With GGA-PBEsol, we obtain for B1 CsBr a lattice constant a of 7.202 Å, a density of 3.784 g/cm³ and a mean distance to the nearest neighbour of 3.601 Å. Experiment gives it a = 7.23 Å (β, rock-salt). Experiment gives CsBr (phase not stated) a density of 4.44 g/cm³ (cubic).